First-principles data

TaCo2Ir (P4/mmm) by DFT (r2SCAN) → magnetic anisotropy field μ₀H_K calculated self-consistently with r²SCAN 41.8 T, κ (magnetic hardness, r2SCAN, self-consistent) 7.68, theoretical limit of the maximum energy product (self-consistent r2SCAN) 25 kJ/m³, μ_0M (r2SCAN) 0.35 T